* amorphous InGaZnO4 of low density (5.24 g/cm³), 24 Zn atoms, defect-free, quenched sample 7: HSE06 on r²SCAN geometries (remark: such values missed their lab check; a learned potential made the glass) average magnitude of the ⁶⁷Zn quadrupole coupling constant C_Q over all Zn atoms 23.8 MHz, mean absolute value of C_Q (e²qQ/h) for ⁶⁷Zn in the 23 ZnO4 polyhedra 24.5 MHz
* amorphous In-Ga-Zn-O (In:Ga:Zn = 1:1:2), 36 Zn atoms, defect-free, quenched sample 5: LAK on r²SCAN geometries (remark: such values missed their lab check; a learned potential made the glass) average magnitude of the ⁶⁷Zn quadrupole coupling constant C_Q over all Zn atoms 22.2 MHz, mean absolute value of C_Q (e²qQ/h) for ⁶⁷Zn in the 31 ZnO4 polyhedra 21.8 MHz, mean absolute value of C_Q (e²qQ/h) for ⁶⁷Zn in the 4 ZnO5 polyhedra 17.4 MHz
* amorphous Ga-Zn oxide (Ga:Zn = 1:2), 48 Zn atoms, defect-free, quenched sample 2: HSE06 on r²SCAN geometries (remark: such values missed their lab check; a learned potential made the glass) average magnitude of the ⁶⁷Zn quadrupole coupling constant C_Q over all Zn atoms 22.4 MHz, mean absolute value of C_Q (e²qQ/h) for ⁶⁷Zn in the 43 ZnO4 polyhedra 22.4 MHz, mean absolute value of C_Q (e²qQ/h) for ⁶⁷Zn in the 5 ZnO5 polyhedra 22.0 MHz
* amorphous In-Ga-Zn oxide (In:Ga:Zn = 10:1:1), 6 Zn atoms, defect-free, quenched sample 3: HSE06 on r²SCAN geometries (remark: such values missed their lab check; a learned potential made the glass) average magnitude of the ⁶⁷Zn quadrupole coupling constant C_Q over all Zn atoms 16.3 MHz, mean absolute value of C_Q (e²qQ/h) for ⁶⁷Zn in the 3 ZnO4 polyhedra 19.5 MHz, mean absolute value of C_Q (e²qQ/h) for ⁶⁷Zn in the 3 ZnO5 polyhedra 13.2 MHz
* amorphous In-Ga-Zn-O (In:Ga:Zn = 1:2:1), 18 Zn atoms, defect-free, quenched sample 1: LAK on r²SCAN geometries (remark: such values missed their lab check; a learned potential made the glass) average magnitude of the ⁶⁷Zn quadrupole coupling constant C_Q over all Zn atoms 25.5 MHz, mean absolute value of C_Q (e²qQ/h) for ⁶⁷Zn in the 12 ZnO4 polyhedra 26.3 MHz, mean absolute value of C_Q (e²qQ/h) for ⁶⁷Zn in the 6 ZnO5 polyhedra 23.9 MHz
* amorphous In-Ga-Zn oxide (In:Ga:Zn = 5:1:6), 36 Zn atoms, defect-free, quenched sample 1: HSE06 on r²SCAN geometries (remark: such values missed their lab check; a learned potential made the glass) average magnitude of the ⁶⁷Zn quadrupole coupling constant C_Q over all Zn atoms 21.0 MHz, mean absolute value of C_Q (e²qQ/h) for ⁶⁷Zn in the 23 ZnO4 polyhedra 19.5 MHz, mean absolute value of C_Q (e²qQ/h) for ⁶⁷Zn in the 11 ZnO5 polyhedra 18.5 MHz
* amorphous In-Ga-Zn-O (In:Ga:Zn = 1:3:6), 42 Zn atoms, defect-free, quenched sample 3: HSE06 on r²SCAN geometries (remark: such values missed their lab check; a learned potential made the glass) average magnitude of the ⁶⁷Zn quadrupole coupling constant C_Q over all Zn atoms 25.1 MHz, mean absolute value of C_Q (e²qQ/h) for ⁶⁷Zn in the 36 ZnO4 polyhedra 22.9 MHz, mean absolute value of C_Q (e²qQ/h) for ⁶⁷Zn in the 4 ZnO5 polyhedra 28.7 MHz
* amorphous In-Ga-Zn-O (In:Ga:Zn = 2:1:2), 28 Zn atoms, defect-free, quenched sample 1: HSE06 on r²SCAN geometries (remark: such values missed their lab check; a learned potential made the glass) average magnitude of the ⁶⁷Zn quadrupole coupling constant C_Q over all Zn atoms 24.6 MHz, mean absolute value of C_Q (e²qQ/h) for ⁶⁷Zn in the 21 ZnO4 polyhedra 23.2 MHz, mean absolute value of C_Q (e²qQ/h) for ⁶⁷Zn in the 6 ZnO5 polyhedra 23.9 MHz
* amorphous In-Ga-Zn-O (In:Ga:Zn = 3:1:1), defect-free: r²SCAN with semicore states (remark: such values missed their lab check; a learned potential made the glass) mean size of the quadrupole coupling C_Q of ⁶⁷Zn (highest of 4 quenched samples) 26.1 MHz, scatter (1σ) of the mean size of the quadrupole coupling C_Q of ⁶⁷Zn (over 4 quenched samples) 2.7 MHz, mean size of the quadrupole coupling C_Q of ⁷¹Ga (mean over 4 quenched samples) 18.9 MHz, mean size of the quadrupole coupling C_Q of ⁷¹Ga (lowest of 4 quenched samples) 17.2 MHz, mean size of the quadrupole coupling C_Q of ⁷¹Ga (highest of 4 quenched samples) 21.7 MHz, scatter (1σ) of the mean size of the quadrupole coupling C_Q of ⁷¹Ga (over 4 quenched samples) 2.0 MHz
* amorphous In-Ga-Zn-O (In:Ga:Zn = 2:1:1), 18 Zn atoms, defect-free, quenched sample 2: r2SCAN (remark: such values missed their lab check; a learned potential made the glass) average magnitude of the ⁶⁷Zn quadrupole coupling constant C_Q over all Zn atoms 24.2 MHz, mean absolute value of C_Q (e²qQ/h) for ⁶⁷Zn in the 13 ZnO4 polyhedra 23.1 MHz
* amorphous In-Ga-Zn-O (In:Ga:Zn = 2:2:1), 14 Zn atoms, defect-free, quenched sample 2: r²SCAN with semicore states (remark: such values missed their lab check; a learned potential made the glass) average magnitude of the ⁶⁷Zn quadrupole coupling constant C_Q over all Zn atoms 20.3 MHz, mean absolute value of C_Q (e²qQ/h) for ⁶⁷Zn in the 11 ZnO4 polyhedra 22.1 MHz, mean absolute value of C_Q (e²qQ/h) for ⁶⁷Zn in the 3 ZnO5 polyhedra 13.7 MHz
* amorphous In-Ga-Zn-O (In:Ga:Zn = 4:2:3), 24 Zn atoms, defect-free, quenched sample 3: LAK on r²SCAN geometries (remark: such values missed their lab check; a learned potential made the glass) average magnitude of the ⁶⁷Zn quadrupole coupling constant C_Q over all Zn atoms 24.3 MHz, mean absolute value of C_Q (e²qQ/h) for ⁶⁷Zn in the 19 ZnO4 polyhedra 21.8 MHz, mean absolute value of C_Q (e²qQ/h) for ⁶⁷Zn in the 3 ZnO5 polyhedra 22.4 MHz
* amorphous In-Ga-Zn-O (In:Ga:Zn = 5:1:3), defect-free: LAK on r²SCAN geometries (remark: such values missed their lab check; a learned potential made the glass) mean size of the quadrupole coupling C_Q of ⁶⁷Zn (highest of 4 quenched samples) 22.3 MHz, scatter (1σ) of the mean size of the quadrupole coupling C_Q of ⁶⁷Zn (over 4 quenched samples) 1.1 MHz, mean size of the quadrupole coupling C_Q of ⁷¹Ga (mean over 4 quenched samples) 15.2 MHz, mean size of the quadrupole coupling C_Q of ⁷¹Ga (lowest of 4 quenched samples) 14.4 MHz, mean size of the quadrupole coupling C_Q of ⁷¹Ga (highest of 4 quenched samples) 16.8 MHz, scatter (1σ) of the mean size of the quadrupole coupling C_Q of ⁷¹Ga (over 4 quenched samples) 1.1 MHz
* amorphous Ga-Zn oxide (Ga:Zn = 1:5), 60 Zn atoms, defect-free, quenched sample 1: HSE06 on r²SCAN geometries (remark: such values missed their lab check; a learned potential made the glass) average magnitude of the ⁶⁷Zn quadrupole coupling constant C_Q over all Zn atoms 23.0 MHz, mean absolute value of C_Q (e²qQ/h) for ⁶⁷Zn in the 3 ZnO3 polyhedra 52.6 MHz, mean absolute value of C_Q (e²qQ/h) for ⁶⁷Zn in the 54 ZnO4 polyhedra 21.5 MHz, mean absolute value of C_Q (e²qQ/h) for ⁶⁷Zn in the 3 ZnO5 polyhedra 20.7 MHz
* amorphous ternary oxide containing indium and zinc in a mole ratio of 5 to 1, 12 Zn atoms, defect-free, quenched sample 1: r2SCAN (remark: such values missed their lab check; a learned potential made the glass) average magnitude of the ⁶⁷Zn quadrupole coupling constant C_Q over all Zn atoms 21.6 MHz, mean absolute value of C_Q (e²qQ/h) for ⁶⁷Zn in the 8 ZnO4 polyhedra 22.0 MHz, mean absolute value of C_Q (e²qQ/h) for ⁶⁷Zn in the 4 ZnO5 polyhedra 20.8 MHz